r2SCAN meta-GGA predicts that a neutral Sb-on-Sc antisite (11-fold site) in Sc6IrSb2 [P31m] (27-atom cell) has a density of states within about 0.4 eV of the Fermi level of 0.836 states/eV per atom.